Computed values

We ran r2SCAN+rVV10 on the etch step *Hf + *OH + HBr(g) → *Hf-Br + H2O(g) (HBr turning OH into H2O) on OH-covered m-HfO2(001) with 7.6 nm⁻² bridge-bonded OH (simulation cell with a 1.06 nm² cross-section parallel to the surface) (remark: not checked against measurements) and found that its reactant adsorption energy before reaction (negative means binding) is -0.40 eV and its reaction energy from the separated reactants to the separated products is 0.13 eV.

We ran HSE06-D3(BJ)//r2SCAN+rVV10 on the reaction PH3(g) → PH2* + H* (dissociative adsorption) at the two atoms of one dimer (bare Si and bare Si) on clean Si(001)-(2×1) under +3.0% biaxial strain (cell cross-section 2.51 nm² parallel to the surface) (remark: not checked against measurements) and found that its reactant adsorption energy (negative if bound) is -1.39 eV and its energy of the product relative to the separated reactants is -2.47 eV.

When the reaction AsH2C(CH3)3(g) → AsHC(CH3)3* + H* (dissociative adsorption) at neighbouring atoms of two dimers in one row (bare Ge and bare Ge) on clean Ge(001) 2×1 (cell cross-section 2.56 nm² parallel to the surface) is calculated with rev-vdW-DF2//r2SCAN+rVV10 (remark: not checked against measurements), the reactant adsorption energy (negative if bound) is -1.02 eV and the energy of the product relative to the separated reactants is -1.25 eV.

We ran HSE06-D3(BJ)//r2SCAN+rVV10 on the reaction MoO2Cl2 → MoO2Cl* + Cl* (dissociative adsorption) on adsorbate-free monoclinic ZrO2(-111) (cell cross-section 1.33 nm² parallel to the surface) (remark: not checked against measurements) and found that its reactant adsorption energy (negative if bound) is -3.11 eV, its energy of the product relative to the separated reactants is -3.09 eV and its energy of the product at the best site found, relative to the separated reactants is -3.23 eV.

We ran r2SCAN+rVV10 on the reaction N2H4(g) → N2H3* + H* (dissociative adsorption; N2H3 goes to the Al rest atom and H to the Al adatom) at an adatom and the nearest rest atom (bare Al and bare Al) on AlN (0001) surface, 2×2, Al adatoms, otherwise adsorbate-free (cell cross-section 1.00 nm² parallel to the surface) (remark: not checked against measurements) and found that its reactant adsorption energy (negative if bound) is -2.08 eV and its energy of the product relative to the separated reactants is -2.58 eV.

We ran RPBE//r2SCAN+rVV10 on the etch step CH3Cl(g) → CH3 (on 1 Ti) + Cl (on 1 Ti) (CH3Cl breaking its C-Cl bond) on bare C54-TiSi2(001) (1.57 nm² cell) (remark: not checked against measurements; the surface is metastable, as it has a lower form) and found that its reactant adsorption energy before reaction (negative means binding) is -0.19 eV and its E(product) − E(separated reactants) is -1.77 eV.

We ran RPBE//r2SCAN+rVV10 on the reaction HfCl4 → HfCl3* + Cl* (dissociative adsorption) on bare α-quartz SiO2(0001), closed by siloxane bridges (cell cross-section 1.44 nm² parallel to the surface) (remark: not checked against measurements) and found that its reactant adsorption energy (negative if bound) is 0.24 eV and its energy of the product at the best site found, relative to the separated reactants is 4.77 eV.

When the reaction In(CH3)3(g) → In(CH3)2* + CH3* (dissociative adsorption; In(CH3)2 goes to the As atom and CH3 to the Ga atom) at two bonded surface atoms (bare Ga and bare As) on clean GaAs(111)A-(2×2) surface (cell cross-section 1.66 nm² parallel to the surface) is calculated with rev-vdW-DF2//r2SCAN+rVV10 (remark: not checked against measurements), the reactant adsorption energy (negative if bound) is -0.61 eV and the energy of the product relative to the separated reactants is -1.26 eV.